Computed values

Q: What does rev-vdW-DF2//r²SCAN+rVV10 give for the reaction C6H11* + H2 → C6H12 + H* at a full inhibitor layer of 3-hexyne (bound by hexyne + H* → C6H11*; 2.7 per nm²) on amorphous WO₃ surface bearing 4.1 OH groups per square nanometer, a model of the native oxide on W metal (1.46 nm² cell) (remark: r2SCAN+rVV10 missed its lab check on layers' densities and losses; an approximate top, which may be no true saddle; one patch of a glass that a learned potential made)?
A: The ETS − EIS, with the adsorbed state as initial state (IS) is 2.69 eV and the transition-state level, with the zero of energy at the separated reactants is 2.66 eV.

Task: estimate the optB88-vdW//r²SCAN+rVV10 result for the reaction Hf(NMe2)4 → HfC8H24N4(H)* (in which the surface's O-H bond parts, with what it took from the surface in brackets; Hf(NMe2)4 = tetrakis(dimethylamido)hafnium) at a full inhibitor layer of CF3C2H4SH (bound by CF3C2H4SH + OH* → C3H4SF3* + H2O; 3.3 per nm²) on amorphous HfO2 with 6.7 OH per nm² (1.19 nm² cell) (remark: not checked against measurements; from a constrained structure, not a true saddle; one patch of a glass that a learned potential made).
Answer: transition-state level, with the zero of energy at the separated reactants -0.76 eV and ETS − EIS, with the adsorbed state as initial state (IS) 0.30 eV

Q: What does r²SCAN+rVV10 give for MoCl5 adsorbed on a full inhibitor layer of aniline (bound by aniline + OH* → C6H6N* + H2O; 3.6 per nm²), less one molecule per cell, on native cobalt oxide, modelled as wurtzite CoO(0001) with 5.7 bridging OH/nm² (1.40 nm² cell) (remark: not checked against measurements; includes a rearrangement of the surface; the reference layer relaxed to a lower form)?
A: The energy of molecular adsorption, with negative values meaning bound is -2.42 eV.

Task: estimate the transition-state theory on rev-vdW-DF2//r²SCAN+rVV10 result for the reaction HfCl4 → HfCl3* + Cl* at a full inhibitor layer of butylphosphonic acid (bound by BuPO3H2 → PC4H10O3* + ½ H2; 5.7 per nm²), less one molecule per cell, on bare Ru(0001) (1.57 nm² cell, gas at 10 Pa) (remark: not checked against measurements; from a constrained structure, not a true saddle; the inhibitors move aside, over an unknown barrier; the reference layer relaxed to a lower form; the top may be a constrained point on the way into the layer; with estimated vibrations).
Answer: lg(k/s⁻¹) for the reaction starting from the adsorbed state, 250 °C -5.5

Q: What does ωB97M-V//r²SCAN+rVV10 give for the reaction Ru(dmbd)(CO)3 → Ru(dmbd)(CO)2* + CO (Ru(dmbd)(CO)3 = tricarbonyl(2,3-dimethylbutadiene)ruthenium) on 4H-SiC(0001), with one H on each top Si atom (0.98 nm² cell) (remark: r2SCAN+rVV10 missed its lab check on barriers; on the hexagonally stacked one of this polytype's two terraces)?
A: The ETS − EIS, with the adsorbed state as initial state (IS) is 1.54 eV and the transition-state level, with the zero of energy at the separated reactants is 1.00 eV.

Task: estimate the rev-vdW-DF2//r²SCAN+rVV10 result for the reaction MoOCl4 → MoCl4* + O* on clean (110) surface of NiAl (0.92 nm² cell) (remark: not checked against measurements).
Answer: energy of the adsorbed products relative to the separated reactants -2.93 eV

Task: estimate the transition-state theory on rev-vdW-DF2//r²SCAN+rVV10 result for MoCl5 adsorbed on a full inhibitor layer of (dimethylamino)trimethylsilane (bound by SiMe3(NMe2) → SiC5H14N* + ½ H2; 0.9 per nm²) on bare NiSi(010) slab cut from the Pnma cell with b as its shortest edge (1.13 nm² cell) (remark: not checked against measurements; the slab has a lower form; with estimated vibrations).
Answer: Arrhenius activation energy of molecular desorption at 400 °C 3.21 eV, log10 of the molecular desorption rate constant in s⁻¹ at 250 °C -13.4, log10 of the molecular desorption rate constant in s⁻¹ at 400 °C -6.5 and log10 of the molecular desorption rate constant in s⁻¹ at 550 °C -2.2

Task: estimate the transition-state theory on optB88-vdW//r²SCAN+rVV10 result for Mo(CO)6 adsorbed on a full inhibitor layer of butanoic acid (bound by nPrCOOH → C4H7O2* + ½ H2; 5.6 per nm²), less one molecule per cell, on bare TiN(100) (1.78 nm² cell) (remark: not checked against measurements; with estimated vibrations).
Answer: log10 of the molecular desorption rate constant in s⁻¹ at 150 °C 11.2, log10 of the molecular desorption rate constant in s⁻¹ at 250 °C 12.2 and log10 of the molecular desorption rate constant in s⁻¹ at 350 °C 12.9

Q: What does transition-state theory on r²SCAN+rVV10 give for the reaction [C4H9S]* + Hf(NMe2)4 → NMe2* + [C4H9S]Hf(NMe2)3 (Hf(NMe2)4 = tetrakis(dimethylamido)hafnium) at a full inhibitor layer of butanethiol (bound by BuSH → C4H9S* + H*; 3.6 per nm²) on unpassivated (111)-oriented CoSi₂ with a terminal Si-Co-Si trilayer (1.10 nm² cell, gas at 10 Pa) (remark: not checked against measurements; a higher saddle may lie on the way; from a constrained structure, not a true saddle; the true top may be higher; with estimated vibrations)?
A: The lg(r_net / s⁻¹) per site, competing pathways excluded, T = 150 °C is -41.2, the lg(r_net / s⁻¹) per site, competing pathways excluded, T = 250 °C is -34.8 and the lg(r_net / s⁻¹) per site, competing pathways excluded, T = 350 °C is -30.5.

Task: estimate the transition-state theory on rev-vdW-DF2//r²SCAN+rVV10 result for the reaction Ru(EtCp)(dmpd) → Ru(dmpd)* + EtCp* (Ru(EtCp)(dmpd) = (2,4-dimethylpentadienyl)(ethylcyclopentadienyl)ruthenium) on clean Mo(110) surface (1.12 nm² cell, gas at 10 Pa) (remark: this method missed its lab check on sticking probabilities; a higher saddle may lie on the way; crowded by its periodic images; the adsorbed molecule has a nearly broken bond; with estimated vibrations).
Answer: lg(k/s⁻¹) for the reaction starting from the adsorbed state, 250 °C -4.5

Q: What does optB88-vdW//r²SCAN+rVV10 give for the reaction HfCp(NMe2)3 → C11H22HfN3* + H* (by C-H scission; HfCp(NMe2)3 = (cyclopentadienyl)tris(dimethylamido)hafnium) at a full inhibitor layer of (dimethylamino)dimethyl(octyl)silane (bound by SiMe2(nOct)(NMe2) → SiC11H26N* + CH3*; 1.3 per nm²) on bare W(110) (1.48 nm² cell) (remark: not checked against measurements)?
A: The energy of the adsorbed products relative to the separated reactants is -0.39 eV.

Task: estimate the transition-state theory on rev-vdW-DF2//r²SCAN+rVV10 (no better than guessing on published processes) result for the initial uptake of tetrakis(ethylmethylamido)hafnium with no inhibitor on bare cubic TaN(100), distorted versus amorphous SiO2 with 4.1 OH per nm² (precursor at 10 Pa) (remark: this method missed its lab check on sticking probabilities; first steps on ideal surfaces, not a film's selectivity; one patch of a glass that a learned potential made; the slab has a lower form; this approach missed its lab check on selectivity; uptake on SiO2 may be too high; uptake on TaN(100) may be too high).
Answer: log10 of the uptake rate on TaN(100) over that on SiO₂ at 150 °C 0.0, log10 of the uptake rate on TaN(100) over that on SiO₂ at 250 °C 0.0 and log10 of the uptake rate on TaN(100) over that on SiO₂ at 350 °C 0.0

Task: estimate the transition-state theory on optB88-vdW//r²SCAN+rVV10 result for the reaction NH2* + HexSH → C6H13S* + NH3 (HexSH = hexanethiol) on amorphous Si3N4 with 4.3 NH2 and 4.3 NH per nm² (1.16 nm² cell, gas at 10 Pa) (remark: not checked against measurements; its edge-sharing tetrahedra may be unusually reactive; one patch of a glass that a learned potential made; the slab has a lower form).
Answer: EA (Arrhenius) for volatile product desorption at 250 °C 0.47 eV and common logarithm of k_des in s⁻¹ for the volatile product at 250 °C 10.4

Q: What does transition-state theory on ωB97M-V//r²SCAN+rVV10 give for the reaction O-H* + Ru(EtCp)(NC4H4) → O-Ru(EtCp)* + pyrrole (Ru(EtCp)(NC4H4) = (ethylcyclopentadienyl)(pyrrolyl)ruthenium) at a full inhibitor layer of (dimethylamino)trimethylsilane (bound by SiMe3(NMe2) + H* → SiC3H9* + C2H7N; 2.8 per nm²), less one molecule per cell, on OH-terminated amorphous SiO₂ (4.1 OH nm⁻²) (1.45 nm² cell, gas at 10 Pa) (remark: not checked against measurements; from a constrained structure, not a true saddle; one patch of a glass that a learned potential made; the slab has a lower form; the top may be a constrained point on the way into the layer; with estimated vibrations)?
A: The activation energy for reaction out of the adsorbed state from the Arrhenius equation at 250 °C is 1.18 eV, the lg(k/s⁻¹) for the reaction starting from the adsorbed state, 250 °C is 0.5, the log10(k_−1/s⁻¹) for the reverse step at 250 °C is 6.1 and the decadic logarithm of the reaction probability per incident molecule at 250 °C is -10.7.

Task: estimate the r²SCAN+rVV10 result for the reaction Hf(NMe2)4 → C8H23HfN4* + H* (by C-H scission; Hf(NMe2)4 = tetrakis(dimethylamido)hafnium) at a full inhibitor layer of butanethiol (bound by BuSH + OH* → C4H9S* + H2O; 3.8 per nm²) on disordered RuO₂ layer on Ru(0001), with 3.8 OH per nm² (a model of ruthenium's native oxide) (1.57 nm² cell) (remark: an unconfirmed saddle; its electronic state is in doubt; one patch of a glass that a learned potential made).
Answer: dTS(H–O), reacting atoms 1.22 Å, dTS(C–H), reacting atoms 1.44 Å and dTS(C–Ru), reacting atoms 3.45 Å

Q: What does transition-state theory on optB88-vdW//r²SCAN+rVV10 give for the reaction WF6 → WF5* + F* at a full inhibitor layer of bis(dimethylamino)dimethylsilane (bound by SiMe2(NMe2)2 + H* → SiC4H12N* + C2H7N; 1.8 per nm²) on OH-terminated amorphous Al₂O₃ (7.2 OH nm⁻²) (1.11 nm² cell, gas at 10 Pa) (remark: not checked against measurements; from a constrained structure, not a true saddle; one patch of a glass that a learned potential made; other bonds change too; the slab has a lower form; the top may be a constrained point on the way into the layer; with estimated vibrations)?
A: The activation energy for reaction out of the adsorbed state from the Arrhenius equation at 400 °C is 0.21 eV, the lg(k/s⁻¹) for the reaction starting from the adsorbed state, 400 °C is 9.0 and the decadic logarithm of the reaction probability per incident molecule at 400 °C is -3.9.